## Ta2N in P-31m, Be migration by the vacancy mechanism, on Ta's site, paired with a vacancy of Ta
r2SCAN results
remark: this method missed its lab check
activation energy of diffusion at a fixed vacancy concentration: 2.83 eV

## Nb4N3 in I4/mmm, Os diffusion by exchange with a vacancy, Nb-site substitutional–vacancy pair, vacancy also on the Nb site
optB86b-vdW on r2SCAN geometries results
remark: the same calculation in r2SCAN missed its lab check
activation energy of diffusion at a fixed vacancy concentration: 2.97 eV

## copper dialuminide in I4/mcm, Sb diffusion by exchange with a vacancy, Al-site substitutional–vacancy pair, vacancy also on the Al site
PBEsol on r2SCAN geometries results
remark: the same calculation in r2SCAN missed its lab check; an upper bound
activation energy of diffusion at a fixed vacancy concentration: 0.48 eV

## moly disilicide in I4/mmm, Sb diffusion by exchange with a vacancy, Si-site substitutional–vacancy pair, vacancy also on the Si site
RPBE on r2SCAN geometries results
remark: the same calculation in r2SCAN missed its lab check; may not be converged with the cell's size
activation energy of diffusion at a fixed vacancy concentration: 0.00 eV